Calculated properties

Task: estimate the DLPNO-CCSD(T)/CBS//B3LYP-D4 plus ωB97M-V/SMD solvation result for the splitting of the Si–Si bond of the Si model cluster Si(SiH3)(OH)2-SiH3 by HF acting with HCl under aqueous conditions (3 further explicit waters, etchant at 1 mol/L, its parts already together, associative path) (remark: this method missed its lab check; the change with temperature is unreliable).
Answer: log10 of the Eyring rate per bond in s⁻¹ (80 °C, 1 mol/L of preassociated etchant) -2.0

Q: What does HSE06 on r2SCAN geometries give for an O atom (bonded to 2 Ga and 1 Zn at 1.84 to 1.92 Å) in amorphous InGaZnO_x (In/Ga/Zn molar ratio 1/1/2) (defect-free, quenched sample 2) (remark: such values missed their lab check; a learned potential made the glass)?
A: The quadrupole coupling C_Q of ¹⁷O is 3.86 MHz.

Task: estimate the rev-vdW-DF2 result for the cleavage of adsorbed CH2NH into adsorbed CHNH and one H adatom on the Si-terminated (021) face of TiSi2 in the C49 structure (lattice constants ordered a < c < b).
Answer: C-H distance in the transition state (breaking bond) 1.59 Å, magnitude of the transition state's imaginary frequency (rigid slab) 926 cm-1, net Bader charge on the adsorbate in the transition state -1.71 e and zero-point correction to the forward barrier -0.18 eV

Task: estimate the binary-encounter-Bethe (BEB) theory on Hartree-Fock orbitals with an ωB97M-V threshold result for gaseous MoF4 (name: molybdenum tetrafluoride) (remark: not checked against measurements; Hartree-Fock's electronic state may differ from DFT's).
Answer: total electron-impact ionization cross section at 100 eV 7.39 Å², total electron-impact ionization cross section at 200 eV 6.96 Å², total electron-impact ionization cross section at 500 eV 4.69 Å² and total electron-impact ionization cross section at 1000 eV 3.01 Å²

Q: What does r2SCAN give for a Zn atom (bonded to 3 O; 2.37 Å from the defect) at an O vacancy (charge +2; the missing O was bonded to 1 In and 3 Zn; nearest metals In at 2.2 Å, Zn at 2.3 Å, Zn at 2.4 Å, Zn at 2.5 Å and Ga at 3.6 Å) in reduced-density amorphous InGaZnO4 (ρ = 5.24 g cm⁻³) (remark: such values missed their lab check; a learned potential made the glass; includes a lasting rearrangement of the glass)?
A: The quadrupole coupling C_Q of ⁶⁷Zn is 52.9 MHz and the field-gradient asymmetry η is 0.11.

Q: What does r2SCAN give for Hf incorporated on the Al sublattice (Hf_Al) in monoclinic ScAl7N8 (Cm) (an ordered alloy, on the 2a site with 4 N neighbours at a mean 1.91 Å)?
A: The Bader charge of the Hf atom (defect charge +1) is 2.34 e.

Q: What does HSE06 give for a Ga–B defect pair (Ga_Si–B_Si) in alpha-quartz SiO2 (charge -1, spin 1/2, about C1 symmetry, nucleus: O with 1 B at 1.44 Å and 1 Si at 1.60 Å, 2.31 Å from the atom with the most spin)?
A: The isotropic ¹⁷O hyperfine coupling a is -3.65 MHz, the axial ¹⁷O hyperfine coupling b (A∥ = a + 2b) is -11.8 MHz, the quadrupole coupling eQVzz/h of ¹⁷O is -6.01 MHz, the field-gradient asymmetry η is 0.43, the net spin on the atom (in its Voronoi cell) is 0.063 electrons and the net s spin on the atom (in its PAW sphere) is 0.001 electrons.

Task: estimate the unimolecular rate theory on ωB97M(2)//PBE0-D3(BJ) result for gaseous CH3CH2OH (10 Pa in 100 Pa of N2) (remark: the same calculation in ωB97M-V missed its lab check on main-group rates).
Answer: log10 of the total one-step unimolecular decomposition rate in s⁻¹ (100 °C) -25.1, log10 of the total one-step unimolecular decomposition rate in s⁻¹ (200 °C) -16.9, log10 of the total one-step unimolecular decomposition rate in s⁻¹ (300 °C) -11.6, log10 of the total one-step unimolecular decomposition rate in s⁻¹ (400 °C) -7.8 and temperature at which the total one-step unimolecular decomposition rate reaches 0.01 s⁻¹ 645 °C

Q: What does B3LYP-D4/C-PCM give for the aqueous oxidation of the Si-H bond of Si(OSiH3)3-H (a cluster model of silicon's native oxide) by H2O2 with F⁻ (3 further explicit waters, etchant at 1 mol/L, its parts already together, multistep oxidation) (remark: this method missed its lab check)?
A: The Gibbs energy rise at 25 °C (between the two points that set ωB97M-V's barrier) is 93.5 kJ/mol.

Q: What does r2SCAN+rVV10 give for initially unpassivated NiAl(110) with nitrogen adsorbed to an areal density of 17.3 atoms/nm² (0.92 nm² cell) (remark: a rebuilt layer, which a real surface needn't reach; from a provisional projection)?
A: The mean ICOHP of the intact back bonds to Ni before the modification (lifted surface Al bonded to 2 N of the added atoms) is -1.63 eV and the mean ICOHP of the intact back bonds to Ni after the modification (lifted surface Al bonded to 2 N of the added atoms) is -1.48 eV.

Task: estimate the RPBE result for Heusler Ni2ScAl (remark: not checked against measurements).
Answer: Fermi surface area summed over both spins 33.5 Å⁻², mean Fermi velocity 5.06 ×10⁵ m/s and density of states at the Fermi level 0.598 states/(eV atom)

Q: What does B2GP-PLYP-D3(BJ)//ωB97X-D3(BJ) give for the gas-phase dissociation MoO2Et → MoO2 + C2H5 (remark: not checked against measurements)?
A: The bond dissociation energy at 0 K is 3.13 eV.